Calculated properties

| formula | space group | case | method | nearest-neighbor distance averaged over all atoms [Å] | slab thickness between the outermost nuclei [Å] | minimum interatomic distance [Å] |
|---|---|---|---|---|---|---|
| TiAu2 | I4/mmm | (101) surface, 12.7 Å film | r2SCAN meta-GGA | 2.737 | 11.72 | 2.657 |
| tetragonal Ti2MoAu | P4/mmm | (1 1 0) facet, 9.1 Å slab | r2SCAN meta-GGA | 2.643 | 6.730 | 2.583 |